DFT results

crystal & symmetry & system & functional & remark & result \\
\hline
Cs2Rb2IBr3 & Cm & - & GGA-PBEsol & - & ⟨ε∞⟩ 2.719; n∞ (orientational average) 1.649 \\
Zn5S2SeTe2 & Cm & +2% biaxial strain in the (001) plane, other dimensions held & GGA-PBEsol & - & min. optical phonon freq. at Γ (imag. as negative) 51.36 1/cm \\
cubic F₆MnRb₂Ta & Fm3̄m & - & GGA-PBEsol & without LO-TO splitting & highest Γ-point phonon frequency 411 1/cm \\
orthorhombic N₃Ta₂V & Ima2 & - & GGA-PBEsol & - & formation enthalpy -1.2 eV atom⁻¹ \\